Simulation summary

Formula	Symmetry	Case	Theory	Formation energy [eV atom⁻¹]
ZnHOF	R3m	started as R3m	RPA@r2SCAN	-1.80